First-principles data

| crystal | space group | system | method | remark | work function [eV] |
|---|---|---|---|---|---|
| La2AsTe | P4/mmm | (110) surface, 15.6 Å film | HSE03 | - | 2.84 |
| F6 K1 Pt1 | - | (11-20)-cut slab, ≈7 Å thick, F → Cl substitution at the outermost F sites | HSE06 | doubtful: this k-mesh is coarse for a metal | 7.61 |
| Au2 Ca1 Si2 | - | (100)-cut slab, roughly 11 angstroms thick | LDA | - | 4.55 |
| As1 Se3 Sn1 | P63mc, hexagonal | 2D sheet, 1-layer | r2SCAN | - | 5.14 |